Calculated properties

clean Ru(0001), ordered monolayer of the thiol C8H18S (R-SH → RS* + ½ H2, R = octyl) by optB88-vdW on rev-vdW-DF2 geometries (remark: not checked against measurements; a small difference, which magnifies errors) → reaction energy per added molecule (on going from 3.97 to 4.54 per nm², negative if favourable) -3.1 eV, reaction energy per added molecule (on going from 4.54 to 5.29 per nm², negative if favourable) -2.3 eV
clean α-Al$_2$O$_3$(0001) surface, ordered monolayer of the carboxylic acid C12H22O2 (R-COOH → RCOO* + H*, R = undec-10-enyl, H* on a surface anion) by optB88-vdW on rev-vdW-DF2 geometries (remark: not checked against measurements; a small difference, which magnifies errors) → reaction energy per added molecule (on going from 2.56 to 3.41 per nm², negative if favourable) -3.9 eV, reaction energy per added molecule (on going from 3.41 to 5.11 per nm², negative if favourable) -3.2 eV
bare Cu(111), ordered monolayer of the thiol C10H5F17S (R-SH → RS* + ½ H2, R = 1H,1H,2H,2H-perfluorodecyl) by rev-vdW-DF2 (remark: not checked against measurements; without the metal adatoms that real thiolates bind; a small difference, which magnifies errors) → reaction energy per added molecule (on going from 2.60 to 3.04 per nm², negative if favourable) -3.2 eV, reaction energy per added molecule (on going from 3.04 to 3.64 per nm², negative if favourable) -1.6 eV
unpassivated a-HfO$_2$ slab without adsorbates, inhibitor layer of aniline (bound by aniline → C6H6N* + H*), 1.19 nm² supercell by HSE06-D3(BJ)//r2SCAN+rVV10 (remark: r2SCAN+rVV10 missed its lab check on layers' densities and losses; one patch of a glass that a learned potential made) → reaction energy per added molecule (from 0 to 0.8 per nm²) -2.17 eV, reaction energy per added molecule (from 0.8 to 1.7 per nm²) -2.25 eV, reaction energy per added molecule (from 1.7 to 2.5 per nm²) -1.04 eV
clean Mo(110), inhibitor layer of pentanenitrile (bound by BuCN → C5H8N* + ½ H2), 1.54 nm² supercell by rev-vdW-DF2//r2SCAN+rVV10 (remark: r2SCAN+rVV10 missed its lab check on layers' densities and losses) → reaction energy per added molecule (from 0 to 0.7 per nm²) -3.32 eV, reaction energy per added molecule (from 0.7 to 1.3 per nm²) -3.31 eV, reaction energy per added molecule (from 1.3 to 2 per nm²) -2.79 eV, reaction energy per added molecule (from 2 to 2.6 per nm²) -1.84 eV, reaction energy per added molecule (from 2.6 to 3.3 per nm²) -0.07 eV
α-cristobalite SiO2(101) with 4.9 single silanols per nm², ordered monolayer of the silanetriol C6H8O3Si (O-H* + R-Si(OH)3 → O-Si(OH)2R* + H2O, R = phenyl) by rev-vdW-DF2 (remark: not checked against measurements; the silanes aren't cross-linked; a small difference, which magnifies errors; at one density or more, includes a rearrangement of the surface) → reaction energy per added molecule (on going from 2.45 to 4.90 per nm², negative if favourable) -0.6 eV
bare W(110), inhibitor layer of N,N-dimethylaniline (bound by PhNMe2 → C8H10N* + ½ H2), 1.48 nm² cell by r2SCAN+rVV10 (remark: this method missed its lab check on layers' densities and losses) → reaction energy per added molecule (from 0 to 0.7 per nm²) -3.49 eV, reaction energy per added molecule (from 0.7 to 1.3 per nm²) -3.32 eV, reaction energy per added molecule (from 1.3 to 2 per nm²) -2.62 eV
clean TiN(100) surface, inhibitor layer of butanal (bound by butanal → C4H7O* + ½ H2), 1.78 nm² supercell by RPBE//r2SCAN+rVV10 (remark: r2SCAN+rVV10 missed its lab check on layers' densities and losses) → reaction energy per added molecule (from 0 to 0.6 per nm²) -0.28 eV, reaction energy per added molecule (from 0.6 to 1.1 per nm²) -0.28 eV, reaction energy per added molecule (from 1.1 to 2.2 per nm²) -0.07 eV, reaction energy per added molecule (from 2.2 to 2.8 per nm²) -0.10 eV, reaction energy per added molecule (from 2.8 to 3.9 per nm²) 0.05 eV, reaction energy per added molecule (from 3.9 to 4.5 per nm²) 0.10 eV